Within transition-state theory on HSE06-D3(BJ)//r2SCAN+rVV10, aniline adsorbed on wurtzite CoO(0001) with 5.7 bridging OH per nm² (a model of cobalt's native oxide) (1.40 nm² cell, gas at 10 Pa) (remark: not checked against measurements; includes a rearrangement of the surface) is found to have a log10 of the equilibrium site occupancy (fraction of sites) by the intact molecule at 250 °C, neglecting reactions of -0.4.